Calculated properties

We ran r2SCAN molecular dynamics on the Si knock-on in GeSi [F4̄3m] (11.9 eV PKA bonded to 4 Ge, 144-atom supercell, 0 K, recoil along [0.27 -0.77 1], 48° from the direction to a bonded neighbor, impact parameter 1.0 Å relative to the Si atom 3.8 Å ahead, single trajectory) and found that its instantaneous KE of the primary recoil (t = 37.53 fs) is 4.05 eV, its instantaneous KE of the primary recoil (t = 55.14 fs) is 1.85 eV, its instantaneous KE of the primary recoil (t = 83.97 fs) is 0.69 eV, its instantaneous KE of the primary recoil (t = 123.71 fs) is 0.42 eV, its instantaneous KE of the primary recoil (t = 188.3 fs) is 0.03 eV and its instantaneous KE of the primary recoil (t = 277.73 fs) is 0.04 eV. We ran r2SCAN molecular dynamics on the Al knock-on in aluminum nitride [P6₃mc] (wurtzite phase, primary knock-on atom with 4 N nearest neighbors, 192-atom simulation cell, T = 0 K, initial velocity along [-0.51 0.89 -0.38 -1], 42° from the vector to a nearest neighbor, aimed 0.5 Å wide of the N atom 4.3 Å ahead, one 51.4 eV recoil event) and found that its instantaneous KE of the primary recoil (t = 35.64 fs) is 4.90 eV, its instantaneous KE of the primary recoil (t = 54.31 fs) is 1.02 eV, its instantaneous KE of the primary recoil (t = 81.29 fs) is 0.22 eV, its instantaneous KE of the primary recoil (t = 120.12 fs) is 0.64 eV, its instantaneous KE of the primary recoil (t = 181.94 fs) is 0.85 eV and its instantaneous KE of the primary recoil (t = 271.56 fs) is 0.05 eV.